Calculated properties

GeSe₂ with an amorphous structure, one CH4 molecule, transition-state structure in one cell's limiting constriction, whose centre lies 2.13 Å from the nearest atom of the undistorted network, shortest contact 2.56 Å from guest H to host Se | r²SCAN+rVV10 (remark: a learned potential made the glass) | harmonic wavenumber of the guest with the glass held still (13th highest mode) 200 cm-1 | harmonic wavenumber of the guest with the glass held still (14th highest mode) 180 cm-1
amorphous Y2Si2O7, one Ne atom, at one cell's bottleneck, in a ring of 3 Y, 2 Si and 5 O atoms, centred 1.42 Å from the nearest atom of the undisturbed glass, closest contact Ne to O 2.32 Å, at the transition state | r²SCAN+rVV10 (remark: a learned potential made the glass; bonds of the glass change) | harmonic wavenumber of the guest with the glass held still (highest mode) 380 cm-1 | harmonic wavenumber of the guest with the glass held still (2nd highest mode) 220 cm-1